r2SCAN+D3(BJ) run on C2H6S2 in P212121 finished: hole mass (harmonic mean over directions) = 3.664 m_e
HSE06 hybrid DFT run on Ni3Al in I4/mmm finished: volume = 11 Å³/atom
PET-OMat-S (machine-learned potential) run on La2NiSb in Pnma finished: shear modulus (Hill average) = 23.56 GPa, Young's modulus (Hill average) = 61.15 GPa, Poisson's ratio (Hill average) = 0.298, longitudinal speed of sound in a polycrystal = 3.462 km/s, transverse speed of sound in a polycrystal = 1.859 km/s, elastic Debye temperature = 203.8 K
rev-vdW-DF2 run on pyrite-type MnTe2 finished: density of states within about 0.4 eV of the Fermi level = 0.896 states/eV per atom, largest spin moment on one atom = 1.229 μB, energy relative to the R-3m structure = 97.23 meV/atom [experiment: ordered moment = 5 μB (pyrite, for Mn)]
HSE06 hybrid DFT run on SrLuAgSSe2 in Cmcm finished: calculated band gap = 2.4 eV
vdW-DF-cx run on C16H8Se3 in P212121 (remark: doubtful: it includes the strain energy of another functional's geometry) finished: formation energy = 0.2 eV/atom
HSE06 hybrid DFT run on VO in I-4m2 (remark: doubtful: it includes the strain energy of another functional's geometry) finished: formation energy = -2.1 eV/atom [experiment: VO (face-centred cubic, Fm-3m): formation enthalpy = -431.8 kJ/mol (298 K)]
HSE06 hybrid DFT run on Hf4CN2 in P1 (remark: doubtful: it includes the strain energy of another functional's geometry) finished: energy relative to the C2/m order = -37.49 meV/atom
WC run on SrCa3Rh2Ag2N2 in Fmmm (remark: doubtful: it includes the strain energy of another functional's geometry) finished: formation energy = -0.6 eV/atom
rSCAN run on TiMoTaC3 in P3m1, -3% uniaxial strain along [0001], other dimensions held finished: density of states within about 0.2 eV of the Fermi level = 0.378 states/eV per atom
B1WC run on Ga2AlN2P in Imm2, biaxial ε_∥ = -0.5%, (010) plane finished: calculated band gap = 1.1 eV
r2SCAN meta-GGA run on A15 V3Sn in Pm-3n finished: calculated band gap = 0.0 eV [experiment: band gap = 0 eV (A15, a metal, no gap)]